DFT results

formula, system, method, remark, result
underdense amorphous InGaZnO4 of density 4.75 g/cm³, "In atom (bonded to 5 O and 1 H; to 6 O without the defect; 2.20 Å from the defect) at interstitial H (charge -1; as H on metal; nearest metals Zn at 1.7 Å, In at 2.2 Å, In at 2.2 Å, Ga at 2.9 Å and In at 3.3 Å)", HSE06 on r²SCAN geometries, "such values missed their lab check, which had only other elements; a learned potential made the glass; usually not the lowest form at this charge; includes a lasting rearrangement of the glass", QCC C_Q for In-115 -243 MHz
a-In–Ga–Zn–O with cation ratio In:Ga:Zn = 3:1:2, "In atom (with a share of the trapped electrons; neighbours O at 2.24, 2.26, 2.29, 2.30 and 2.34 Å; nearest metal Ga at 2.61 Å; 2.34 Å from the defect) at interstitial H (charge -1; as a hydroxyl; nearest metals In at 2.3 Å, In at 2.4 Å, In at 2.4 Å, In at 2.8 Å and In at 2.9 Å)", HSE06 on r²SCAN geometries, "such values missed their lab check, which had only other elements; a learned potential made the glass; it may ionize in a larger cell; metals trap two of the electrons, and in HSE06 such forms are almost never as stable as charge +1", QCC C_Q for In-115 -200 MHz; EFG asymmetry parameter η 0.13